DFT results

r2SCAN+rVV10 gives a surface Hf atom (bonded to 5 O and N, and to P of the adsorbate; 1.3 Å below the adsorbate-free surface's top heavy atom) beside intact adsorbed PH3 on aminated (001) surface of monoclinic HfO2 with 3.8 bridging NH2 and 3.8 bridging OH groups per nm² (coverage 0.95 per nm²) (remark: the surface is metastable, as it has a lower form) a Hf-O bond length (min) of 2.00 Å, a max. Hf-O bond distance of 2.23 Å, an internuclear distance of the hafnium-nitrogen bond of 2.21 Å and a surface–adsorbate Hf–P bond length of 2.98 Å.